We ran ωB97X-D3(BJ) on gaseous TiCpMe3 (name: (cyclopentadienyl)trimethyltitanium) and found that its charge on the Ti atom from Hirshfeld population analysis (HPA) is 0.44 e, its charge on the Cp moiety from Hirshfeld population analysis is 0.04 e and its Hirshfeld charge on each CH3 ligand is -0.16 e.

When an ordered monolayer of the phosphonic acid C6H7O3P (R-PO(OH)2 → RPO3H* + ½ H2, R = phenyl) on bare Ta(110) substrate is calculated with optB88-vdW on rev-vdW-DF2 geometries (remark: not checked against measurements; a small difference, which magnifies errors; at one density or more, a proton has passed between the heads, so the equation gives their average form), the differential reaction energy per molecule from 4.35 to 5.21 molecules/nm² (negative = favorable) is -1.6 eV.

We ran r2SCAN+rVV10 on the reaction 1/2 Cl2(g) → Cl(surface) on initially bare β-Si3N4(10-10) surface at an adsorbed Cl coverage of 1.5 nm⁻² (1.32 nm² cell) (remark: not checked against measurements; a rebuilt layer, which a real surface needn't reach) and found that its mean reaction energy between zero coverage and this coverage is -3.37 eV.

We ran optB88-vdW//rev-vdW-DF2 on the OH adsorbate on Mo(321) (remark: the same calculation in rev-vdW-DF2 missed its lab check) and found that its formation energy ΔEf with respect to gaseous H2O and H2 is -1.86 eV.

When one Cd atom on free-standing monolayer 1H-WS2 with one S vacancy in the upper face is calculated with rev-vdW-DF2 on r2SCAN+rVV10 geometries (remark: not checked against measurements; assumes that the spin changes freely), the Ea for penetration of the sheet from above, from the landing site is 6.71 eV and the energy barrier for penetration through the sheet from below, measured from the landing site is 7.06 eV.

We ran PBE0-D3(BJ)//ωB97X-D3(BJ) on the gas-phase ion-pair formation e⁻ + Hf(MeCp)(NMe2) → Hf(NMe2)⁺ + MeCp⁻ + e⁻ (remark: not checked against measurements; a ground state's spin is unsure) and found that its thermochemical onset at 0 K is 8.45 eV.

We ran B2GP-PLYP-D3(BJ)//ωB97X-D3(BJ) on the gas-phase ion-pair formation e⁻ + n-C3F7OCH3 → n-C3F7⁻ + OCH3⁺ (rearranged) + e⁻ (parent molecule: heptafluoropropyl methyl ether) (remark: not checked against measurements) and found that its thermochemical onset at 0 K is 9.45 eV.

When the C–vacancy complex (C_{Si}–Va_{Si}) in Si-I (charge -1, spin 1/2, about Cs symmetry, nucleus: Si with 4 Si at 2.35 to 2.36 Å, 5.88 Å from the atom with the most spin) is calculated with PBEsol on HSE06 geometries (remark: the isotropic part lacks core polarization), the isotropic ²⁹Si hyperfine parameter A_iso is -15.5 MHz and the A_dip(²⁹Si) (A∥ = A_iso + 2A_dip) is -1.82 MHz.